Simulation summary

Compound & Space group & Functional & Remark & ΔH_f [eV atom⁻¹] \\
\hline
hexagonal Sc2LaSi6 & #191 & OFR2 & - & -0.43 \\
orthorhombic SrHN & #63 & PET-MAD-S 1.6 (machine-learned potential) & - & -0.82 \\
orthorhombic SnPbGeSi & #24 & HSE06 & doubtful: it includes the strain energy of another functional's geometry & 0.20 \\
orthorhombic YRhPtAu & #47 & r²SCAN & - & -0.82 \\
monoclinic HfTiNb2Se8 & #12 & r²SCAN & doubtful: it includes the strain energy of another functional's geometry & -1.16 \\
hexagonal LaAuSn & #186 & r²SCAN & - & -0.96 \\
monoclinic TaVPd10 & #12 & PET-OMat-S (machine-learned potential) & - & -0.33 \\
cubic CoGeSi & #216 & LDA & - & -0.38 \\
triclinic MgBeSn2P2As2 & #1 & PET-OMat-S (machine-learned potential) & - & -0.24 \\
CaHgO2 & P63/mmc & MS0 & - & -1.91 \\
orthorhombic Ga3PAsSb & #44 & PET-OMAD-S (machine-learned potential) & - & -0.24 \\
monoclinic LaNbSe4 & #15 & MACE-MPA-0 (machine-learned potential) & - & -1.15 \\
In3AsS2Se4 & Cm & BEEF-vdW & - & -0.42 \\
Ag2GaBSe4 & I-4 & LDA & - & -0.23 \\
monoclinic Zr3Mo3C4 & #5 & optPBE-vdW & - & -0.44 \\
rhombohedral In6AlAs6Sb & #160 & GGA-PBEsol & - & -0.18 \\